GaSbNP [P3m1, trigonal] by DFT-PBEsol -> bulk modulus 65 GPa